First-principles data

r2SCAN predicts that CuGaAl (P4/nmm) has a c-axis resistivity–mean free path product of 10.04 10⁻¹⁶ Ω m² and a total energy with respect to the F-43m structure of 10.18 meV atom⁻¹.
BEEF-vdW gives wolframite-type InVO4 (P2/c) (+3% biaxial strain in the (001) plane, other dimensions held) a calculated electronic band gap of 1.5 eV.
HSE06 predicts that ZrGaAl2 (No. 139) has a lowest ω_opt(Γ) (< 0 if imaginary) of 80.01 cm-1.
optB88-vdW gives L1₂-ordered Pt3Ag (under uniaxial strain of +2% in the [110] direction) (remark: without LO-TO splitting) a top zone-centre optical mode of 194 cm-1.
r2SCAN predicts that NaLa2RbTe4 (P2/m) has an atomic volume of 39 Å^3/atom.
PBEsol predicts that Zr2Rh6B (No. 225) has a calculated electronic band gap of 0.0 eV.
PBEsol predicts that Nb2GaC MAX phase (+2.4% isotropic strain within the (11-20) plane) has an atomic volume of 15 Å^3/atom.
LDA predicts that YScGa2N4 (No. 12) has an atomic volume of 11 Å^3/atom.
HSE06+BSE gives Li2SrBr4 (No. 12) a binding energy of the lowest Q = 0 exciton of 0.677 eV, an EX (lowest bright state) of 5.142 eV and a n_BSE(589 nm) of 1.852.
LDA gives LuGa3Al2P6 (No. 156) an E_f of -0.5 eV/atom.
MGGAC predicts that SrNiTeO6 (No. 149) has a hole eff. mass (directional harmonic avg.) of 3.761 m0.
r2SCAN+rVV10 gives SrInSiH (No. 156) a calculated electronic band gap of 0.7 eV.